Computed values

1. gaseous Sb(NEtMe)2(OH), name: bis(ethylmethylamido)(hydroxo)antimony: ωB97X-D3(BJ) Hirshfeld charge on the Sb atom 0.49 e, least positive Hirshfeld charge on one ethylmethylamido ligand -0.15 e, most positive Hirshfeld charge on one ethylmethylamido ligand -0.12 e, Hirshfeld charge on the hydroxo ligand -0.22 e
2. gaseous SbCl2(NHtBu)⁺, doublet, cation of: (tert-butylamido)dichloroantimony: ωB97X-D3(BJ) (remark: the ion is at best metastable) Hirshfeld charge on the Sb atom 0.64 e, Hirshfeld charge on each Cl atom -0.08 e, Hirshfeld charge on the tert-butylamido ligand 0.52 e, Hirshfeld spin population on the Sb atom 0.02, lowest Hirshfeld spin population on one Cl atom 0.00, highest Hirshfeld spin population on one Cl atom 0.04